r2SCAN+rVV10 predicts that the band of the Mo-O stretch of OH bonded to Mo (mixed with the torsion of OH bonded to Mo; 2 modes per cell) at the reacting site after the step O-MoOCl3* + H2O → O-MoOCl2(OH)* + HCl (earlier: MoOCl4 binds at O-H and loses Cl as HCl) on OH-terminated α-cristobalite SiO2(101) with 4.9 single Si-OH groups per nm² (slab model with a cell area of 1.6 nm²) (remark: the product may have lower forms) has a d_avg of the bonds involved in the stretching mode of 1.826 Å and a bond-parallel Cartesian force constant k∥ between the two bonded atoms of 24.6 eV/Å².
rev-vdW-DF2 predicts that the band of the O-H stretch of hydrogen-bonded OH bonded to In and Zn (one mode per cell) at the reacting site after the step O-H* + O-AlMe2* → (O)2AlMe* + CH4 (earlier: AlMe3 monomer binds at O-H and loses Me as CH4) on amorphous InGaZnO4 with 6.9 OH per nm² (1.2 nm² cell) (remark: one small patch, and a learned potential made the glass; the product may have lower forms) has a d_avg of the bonds involved in the stretching mode of 0.985 Å.
DFT-PBEsol predicts that the band of the antisymmetric Hf-O stretch of O bonded to Hf and Si (mixed with the Si-O stretch of O bonded to Hf and Si; one mode per cell) at the reacting site after the step O-H* + O-HfCl3* → (O)2HfCl2* + HCl (earlier: HfCl4 binds at O-H and loses Cl as HCl) on Si(100)-(2×1), with one OH and one H on each dimer, and every OH on the same side of the row (1.2 nm² cell) (remark: the product may have lower forms) has a d_avg of the bonds involved in the stretching mode of 1.924 Å.
r2SCAN+rVV10 gives the band of the antisymmetric Hf-N stretch of N bonded to two C and Hf (mixed with the rock of CH3 bonded to N; one mode per cell) at the reacting site after the step N-H* + Hf(NMe2)4 → N-Hf(NMe2)3* + HNMe2 on NH2/NH-terminated β-Si3N4(10-10) (4.5 NH2 nm⁻², 4.5 NH nm⁻²) (slab model with a cell area of 1.3 nm²) (remark: the product may have lower forms) a d_avg of the bonds involved in the stretching mode of 2.078 Å and a bond-parallel Cartesian force constant k∥ between the two bonded atoms of 13.8 eV/Å².
DFT-PBEsol predicts that the band of the O-H stretch of hydrogen-bonded OH bonded to two Hf (2 modes per cell) at the reacting site before the step O-H* + MoOCl4 → O-MoOCl3* + HCl on hydroxylated m-HfO2(-111) (2.3 terminal OH and 2.3 μ-OH per nm²) (slab model with a cell area of 1.3 nm²) (remark: other bonds also changed, which the equation doesn't show) has a d_avg of the bonds involved in the stretching mode of 1.030 Å.
rev-vdW-DF2 predicts that the band of the S-H stretch of weakly hydrogen-bonded SH bonded to Ge (3 modes per cell) on Ge(100)-2×1 saturated with one SH and one H per dimer (SH groups aligned on one side of the row) (slab model with a cell area of 1.3 nm²) has a d_avg of the bonds involved in the stretching mode of 1.363 Å.
r2SCAN+rVV10 gives the band of the W-C stretch of C bonded to O, Ru and W (mixed with the skeletal bend at C bonded to O and W; skeletal bend at W bonded to four C and four Ru; 2 modes per cell) at the reacting site after the step W(CO)5* → W(CO)4* + CO* (earlier: W(CO)6 dissociates at its bond to CO) on clean Ru(0001) surface (slab model with a cell area of 1.0 nm²) (remark: the product may have lower forms) a d_avg of the bonds involved in the stretching mode of 2.005 Å, a bond-parallel Cartesian force constant k∥ between the two bonded atoms of 12.3 eV/Å² and a relative contribution of the named vibration to the band of 23 %.
DFT-PBEsol predicts that the band of the antisymmetric C-H stretch of CH2 bonded to C and three Mo (one mode per cell) at the reacting site after the step ZnEt2 → ZnEt* + Et* on clean Mo(110) surface (slab model with a cell area of 1.1 nm²) (remark: the product may have lower forms) has a d_avg of the bonds involved in the stretching mode of 1.144 Å.